Computed values

Compound, Space group, Case, Method, Remark, Result
amorphous oxide of Ga and Zn in the atomic ratio 1:5, -, "O atom (bonded to 4 Zn; 3.94 Å from the defect) at interstitial H (charge -1; as H on metal; nearest metals Zn at 1.7 Å, Zn at 1.8 Å, Zn at 2.6 Å, Zn at 3.3 Å and Zn at 3.3 Å)", DFT (r2SCAN), "not checked against measurements; a learned potential made the glass; usually not the lowest form at this charge; without the cell's charged background, about 0.2 eV higher per unit of positive charge; with the core hole its sign may differ", "initial-state ΔBE(O 1s) vs. the O mean in the defect-free film -0.23 eV; O 1s binding energy shift without final-state effects, relative to the same atom in the absence of the defect -0.12 eV"
4H-SiC, "P6₃mc, No. 186", "fluorine substituting for carbon adjacent to nitrogen substituting for carbon, 4H polytype, charge +1, spin 1/2, on the hexagonal site of C and the quasi-cubic site of C, about C1 symmetry, nucleus: N with 4 Si at 1.83 to 1.94 Å, part of the defect, 3.95 Å from the atom with the most spin", hybrid DFT (HSE06), this charge is never the stable one, ¹⁴N principal hyperfine coupling constant (smallest in magnitude) -0.07 MHz; principal component of A(¹⁴N) with the second-largest magnitude 0.10 MHz; largest-magnitude principal component of the nitrogen-14 hyperfine interaction 0.29 MHz; core contribution to A_iso(¹⁴N) -0.09 MHz
amorphous HfO₂ film surface with an areal OH density of 6.7/nm², -, "HfCl4 adsorbed on a full inhibitor layer of iodoethane (bound by EtI → C2H5* + I*; 1.7 per nm²), surface cell area 1.19 nm², p = 10 Pa", transition-state theory on optB88-vdW//r2SCAN+rVV10, not checked against measurements; one patch of a glass that a learned potential made; with estimated vibrations, "base-10 logarithm of the equilibrium fractional coverage of the intact adsorbate at 250 °C, without reactions 0.0"
zinc-blende GaP, "F4̄3m, No. 216", "oxygen in an interstitial position, at the global minimum of its migration energy profile", DFT (PBEsol), not checked against measurements, defect relaxation volume for q = 0 12.0 Å3
C at the (114)[11̄0] Σ9 STGB of bcc Mo, -, "solute in interstitial positions, 2.37 per nm² of boundary area", DFT (r2SCAN), -, nearest-neighbour C–Mo spacing (minimum) 2.16 angstrom; Bader-analysis charge state of the carbon solute (negative = electrons gained) -1.53 e; change in grain boundary normal expansion with respect to the clean boundary 0.10 angstrom
+2 charged peroxide defect (self-trapped holes) in amorphous indium gallium zinc oxide (In:Ga:Zn = 5:1:3), -, "residing within a few Å of oxygen at the upper edge of the valence band, initially bound to zinc at 1.90, 1.94 and 1.95 Å and to indium at 2.64 Å", DFT (r2SCAN), "a learned potential made the glass; not checked against measurements, and a related check on crystals missed; one site in one model", E_c − ε(+2/0) 0.96 eV; ε(+2/0) − E_v 0.12 eV
amorphous InGaZnO4 with 6.9 OH per nm², -, "surface Ga atom (bonded to 3 O, and to O of the adsorbate; 1.3 Å below the adsorbate-free surface's top heavy atom) beside intact adsorbed CO2, coverage 0.86 per nm²", HSE06 ΔSCF on r2SCAN+rVV10 geometries, "its lab check passed, but had no case like this; one small patch, and a learned potential made the glass; the surface is metastable, as it has a lower form; its calibration, in a metal, may not carry over; at best metastable, as a reacted form is lower; a bond of the surface opens", Ga 2p3/2 XPS binding energy referred to the vacuum level of the surface before adsorption and calibrated to a single measured peak 1122.59 eV
amorphous Si3N4 with 4.3 NH2 and 4.3 NH per nm², -, "reaction N-H* + HBpin → N-B(pin)* + H2 (HBpin = pinacolborane), 1.16 nm² cell, gas at 10 Pa", transition-state theory on r2SCAN+rVV10, this method missed its lab check on sticking probabilities; its edge-sharing tetrahedra may be unusually reactive; one patch of a glass that a learned potential made; the slab has a lower form, "base-10 logarithm of the per-site net rate in s⁻¹ at 150 °C, assuming no competing reactions -1.9; base-10 logarithm of the per-site net rate in s⁻¹ at 250 °C, assuming no competing reactions -1.9; base-10 logarithm of the per-site net rate in s⁻¹ at 350 °C, assuming no competing reactions -1.9; base-10 logarithm of the per-site net rate in s⁻¹ at 450 °C, assuming no competing reactions -1.9"
diamond cubic Si, Fd-3m, "Ta on Si's site, charge +1, Ta relaxed off the site, no free-carrier scattering, 1e20 defects/cm³", PBEsol (partly with r2SCAN force constants) + T-matrix and Boltzmann transport, "the same calculation in r2SCAN missed its lab check on dopants that give free carriers; from a small supercell, whose images affect the defect strongly", mean phonon-defect scattering rate τ⁻¹ at 1 THz from the force-constant perturbation V_K alone 0.28 ns⁻¹; mean phonon-defect scattering rate τ⁻¹ at 1.5 THz from the force-constant perturbation V_K alone 1.6 ns⁻¹; mean phonon-defect scattering rate τ⁻¹ at 2 THz from the force-constant perturbation V_K alone 6.4 ns⁻¹; mean phonon-defect scattering rate τ⁻¹ at 3 THz from the force-constant perturbation V_K alone 140 ns⁻¹; mean phonon-defect scattering rate τ⁻¹ at 4 THz from the force-constant perturbation V_K alone 120 ns⁻¹; mean phonon-defect scattering rate τ⁻¹ at 6 THz from the force-constant perturbation V_K alone 110 ns⁻¹
monoclinic ZrO₂, -, "germanium substituting for zirconium, most stable geometry for each charge state", DFT (r2SCAN), not checked against measurements, "ε(0/-2) − E_v 3.04 eV; dε(0/-2)/dP, referenced to the VBM 46 meV/GPa; d(E_C − E_T)/dp, 0/-2 level -45 meV/GPa"
complex of one oxygen vacancy and 2 hydrogen atoms near the a-HfO₂/a-InGaZnO₄ interface, -, "within non-crystalline HfO₂, 0.0 Å from interface no. 1", DFT (r2SCAN), one site in one model; includes a wider rearrangement of the stack; a lower structure may be missing; the passivant doesn't stay bonded at the defect; its depth differs with its charge; not checked against measurements, "E_B (bound if positive) relative to 2 separate interstitial H atoms at 5.6 Å in a-HfO₂, for E_F = E_VBM(a-InGaZnO₄) -0.15 eV; E_b (positive = bound) vs. 2 isolated interstitial H atoms 5.6 Å into a-HfO₂, E_F at midgap of a-InGaZnO₄ -0.15 eV; binding energy (positive if bound) relative to 2 separate atoms of interstitial H 5.6 Å into the amorphous HfO₂, Fermi level at the CBM of amorphous InGaZnO₄ -0.15 eV"
the reaction RuCl3* → RuCl2* + Cl* on Ru/Si-terminated CsCl-type RuSi(110), -, -, harmonic transition-state theory on r2SCAN+rVV10//rev-vdW-DF2, the same calculation in rev-vdW-DF2 missed its lab check on barriers; the saddle has no imaginary mode on a rigid slab, log10 k_f(200 °C) in s⁻¹ 9.5; log10 k_f(300 °C) in s⁻¹ 10.1; log10 k_f(400 °C) in s⁻¹ 10.6; base-10 logarithm of the per-site reverse rate constant in s⁻¹ at 300 °C and unit coverages 7.6
"fluorinated wurtzite ZnO(10-10), with 11.9 F per nm²", -, "ligand transfer F* + AlCl3 → Cl* + AlFCl2, which hands Cl to a top Zn atom (originally bonded to 4 F and 1 O), 1.34 nm² cell", r2SCAN+rVV10, "a ligand has nearly transferred in the adsorbed state; the surface is metastable, as it has a lower form", zero-point energy change upon adsorption prior to reaction 0.06 eV
amorphous oxide of Ga and Zn in the atomic ratio 1:1, -, "Zn atom (neighbours O at 1.87, 1.95, 1.96 and 1.97 Å; nearest metal Zn at 3.02 Å), quenched structure 1, no defects", r2SCAN ΔSCF, not checked against measurements; a learned potential made the glass, Zn 2p XPS binding energy shift vs. the mean over Zn atoms in the defect-free film -0.37 eV
vapor-phase conversion of Ir(CH₂CHCH₂)(CO)₂ into Ir(CH₂CHCH₂)(SiH₂Cl)Cl(CO)₂ via SiH₂Cl₂ oxidative addition, -, -, transition-state theory with Eckart tunneling on ωB97M-V//ωB97X-D3(BJ), this method missed its lab check on rates; may be far slower at low pressure, log₁₀ of the second-order rate constant (cm³ molecule⁻¹ s⁻¹) in the infinite-pressure limit at 100 °C -24.3; log₁₀ of the second-order rate constant (cm³ molecule⁻¹ s⁻¹) in the infinite-pressure limit at 200 °C -22.5; log₁₀ of the second-order rate constant (cm³ molecule⁻¹ s⁻¹) in the infinite-pressure limit at 300 °C -21.2; log₁₀ of the second-order rate constant (cm³ molecule⁻¹ s⁻¹) in the infinite-pressure limit at 400 °C -20.4
formation of the CO⁺/NH⁻ ion pair in electron collisions with free HNCO molecules, -, parent molecule: isocyanic acid, PBE0-D3(BJ)//ωB97X-D3(BJ), not checked against measurements, thermodynamic energy threshold E_thr at 0 K 17.80 eV
aqueous [AuCl(H2O)], -, "linear, singlet", ωB97M-V/SMD//B3LYP-D4 with no outer waters, -, intrinsic atomic orbital (IAO) charge of the Au atom 0.47 e; IAO-derived charge of ligand Cl -0.64 e; total IAO partial charge of the H₂O ligand 0.17 e; net atomic charge of the most positive H from IAO population analysis 0.450 e
gas-phase dissociative electron attachment e⁻ + SiEt(NMe2)3 → SiEt(NMe2)2 + NMe2⁻, -, -, B2GP-PLYP-D3(BJ)//ωB97X-D3(BJ), not checked against measurements, thermodynamic energy threshold E_thr at 0 K 3.68 eV
gas-phase reaction SbFCl2 → SbCl2 + F, -, -, a collision-limit estimate on PBE0-D3(BJ), not checked against measurements, upper bound on log10(k∞/s⁻¹) at 200 °C -31.5; upper bound on log10(k∞/s⁻¹) at 300 °C -23.1; upper bound on log10(k∞/s⁻¹) at 400 °C -17.2
non-crystalline MoO₃ bearing 4.1 surface OH per nm² as a stand-in for the native oxide of Mo metal in comparison with non-crystalline SiO₂ bearing 4.1 surface OH per nm², -, "initial uptake of HfCl4 after the inhibitor acetic acid (100 Pa; a full layer wherever it stays), at 10 Pa precursor", transition-state theory on optB88-vdW//r2SCAN+rVV10 (no better than guessing on published processes), "r2SCAN+rVV10 missed its lab check on sticking probabilities; first steps on ideal surfaces, not a film's selectivity; one patch of a glass that a learned potential made; the limits are for a further step that takes 1 s or no time; the slab has a lower form; this approach missed its lab check on selectivity; uptake on SiO2 may be too low; uptake on oxidised Mo is rough", "log₁₀ of uptake rate on oxidized Mo over SiO₂ (lower limit, 150 °C) -5.0; upper limit of the base-10 logarithm of the uptake rate on oxidised molybdenum relative to SiO₂ at 150 °C 2.3"
α-AlF₃(011̄2) at the pentacoordinated surface site, -, "reaction Al(NH2)2* + F* + NH3(g) → Al(NH2)3* + HF(g) at a top Al atom (originally bonded to 5 F), 1.92 nm^2 surface supercell", ωB97M-V//r2SCAN+rVV10, not checked against measurements; a state may be metastable, reaction energy of the ligand's uptake 1.39 eV
interstitial oxygen in amorphous indium gallium oxide (In:Ga = 3:1), -, "peroxo species when q = 0, r(O–In) = 2.09, 2.23 Å and, for the partner atom, r(O′–In) = 2.20, 2.22 Å", DFT (r2SCAN), "a learned potential made the glass; not checked against measurements, and a related check on crystals missed; the RPA puts such levels lower in energy; one site in one model", E_c − ε(0/-2) 0.39 eV
atomic O adsorbed on α-cristobalite SiO2(101) with 4.9 Si-H per nm², -, coverage of 0.61 nm⁻², r2SCAN+rVV10, "at best metastable, as a reacted form is lower in r2SCAN+rVV10; a bond of the surface opens", surface preparation energy (distortion to the adsorption geometry) 3.48 eV; interaction energy between the deformed adsorbate and the deformed surface -4.74 eV; nonlocal dispersion component of E_ads -0.08 eV; adsorption ΔZPE 0.10 eV; highest harmonic ν̃ of the adsorbate 939 1/cm
reaction Ir(acac)* → Ir* + acac* on Ir(111), -, acac: acetylacetonate, harmonic transition-state theory on rev-vdW-DF2, this method missed its lab check on barriers, log10 k_f(200 °C) in s⁻¹ 0.5; log10 k_f(300 °C) in s⁻¹ 2.8; log10 k_f(400 °C) in s⁻¹ 4.5; base-10 logarithm of the per-site reverse rate constant in s⁻¹ at 300 °C and unit coverages 7.7